Simulation summary

## Sr2H2ClBr in P4mm, +4.5% shear strain between [110] and [001]
PBEsol results
strain energy: 3.200 meV atom⁻¹
shear stress: 1.181 GPa

## Al2GaAs3 in I-4m2, no. 119, +3% biaxial (110) strain at constant perpendicular cell length
LDA results
remark: without LO-TO splitting
highest Γ-point phonon frequency: 368 1/cm